According to PET-OMAD-S (machine-learned potential), Ti$_{2}$TaNbMo$_{2}$Si$_{12}$ [C2] has an incompressibility of 167 GPa.

At the PBE+D3(BJ) level, SnPtS$_{2}$Se$_{2}$ [Pm] shows a lowest q = 0 optical phonon frequency ν$_{opt}$ (minus sign if imaginary) of 91.70 1/cm.

At the PBEsol level, C15 TaCo$_{2}$ shows a near-Fermi-level density of states (DOS, window half-width ≈ 0.4 eV) of 1.450 states/eV per atom, a spin polarization near the Fermi level of -12.72 % and a highest spin magnetic moment among all atomic sites of 0.358 Bohr magnetons.

At the PBEsol level, hafnium replacing titanium (Hf$_\text{Ti}$) in TiCoAgAl [P4mm] (under -3.6% of biaxial strain in the (001) plane, 1 in 8) shows an energy of substitution of 0.17 eV.

According to EAM (force field), Co$_{4}$Pt$_{2}$Ni [C2/m] has an incompressibility of 191 GPa.

At the r2SCAN+rVV10+SOC level, VMo$_{3}$Te$_{5}$S$_{3}$ [Pm] (remark: doubtful: it includes the strain energy of another functional's geometry) shows a ΔH$_{mix}$ relative to VMo$_{3}$Te$_{8}$ (Pm) and VMo$_{3}$S$_{8}$ (Pm) of 10.93 meV/atom.

According to PBEsol, a film with its surfaces parallel to the (10-11) planes of Ni$_{3}$S$_{2}$ (about 8 Å thick) has a calculated VBM–CBM gap of 0.00 eV.

According to PBE, the (11-20) facet of YAlO$_{3}$ [R-3c] (10.6 Å film) has an average nearest-neighbor distance of 1.950 Å, a geometric slab thickness excluding atomic radii of 9.867 Å and a minimum atomic pair distance r$_{min}$ of 1.829 Å.